DFT results

Compound & System & Method & Remark & Result \\
\hline
Ge(100)-(2×1), with one H on each dimer atom & reaction Ge-H* + Zr(NMe2)4 → Ge-Zr(NMe2)3* + HNMe2 (ligand exchange on a hydrogen-ended surface), 1.28 nm² cell & ωB97M-V//r2SCAN+rVV10 & not checked against measurements & pre-reaction adsorption energy, negative when bound -0.82 eV; reaction energy from separated reactants to separated products -0.58 eV; reaction energy to the adsorbed product state, referenced to the separated reactants, before desorption -1.09 eV; desorption energy of the gaseous product 0.50 eV \\
low-cristobalite SiO$_{2}$(101) with 4.9 single silanol groups per square nanometre & reaction O-Fe(iPr-amd)* + HCOOH → O-Fe(O2CH)* + HiPr-amd (co-reactant's ligand exchange; following O-H* + Fe(iPr-amd)2 → O-Fe(iPr-amd)* + HiPr-amd; the grafted Fe is bonded to one O and one OH of the surface; iPr-amd = N,N'-diisopropylacetamidinato), A = 1.63 nm² per surface cell & ωB97M-V//r2SCAN+rVV10 & not checked against measurements & pre-reaction adsorption energy, negative when bound -0.63 eV; reaction energy from separated reactants to separated products 0.12 eV; E$_{rxn}$ at the most stable site found (separated products vs. separated reactants) -0.10 eV; reaction energy to the adsorbed product state, referenced to the separated reactants, before desorption -1.23 eV; desorption energy of the gaseous product 1.35 eV \\
otherwise H-covered Si(111) & reaction AsH2C(CH3)3(g) → AsHC(CH3)3* + H* (dissociative adsorption) at two neighbouring top atoms (bare Si and bare Si), 1.15 nm² cell & r2SCAN+rVV10 & not checked against measurements & pre-reaction adsorption energy, negative when bound -1.18 eV; reaction energy from separated reactants to product -2.72 eV \\